DFT results

[HSE06 on r2SCAN geometries] underdense amorphous InGaZnO4 of density 5.53 g/cm³, O atom (bonded to 1 In and 2 Zn; to 2 In and 2 Zn without the defect; 2.94 Å from the defect) at an O vacancy holding one H (charge -1; as H on metal; the missing O was bonded to 1 In, 1 Ga and 2 Zn; nearest metals Zn at 1.9 Å, Ga at 1.9 Å, In at 2.3 Å, Zn at 2.4 Å and Ga at 3.5 Å) (remark: such values missed their lab check; a learned potential made the glass; it may ionize in a larger cell; metals trap two of the electrons, and in HSE06 such forms are almost never as stable as charge +1): electric quadrupole coupling constant C_Q of the O-17 nucleus = 5.40 MHz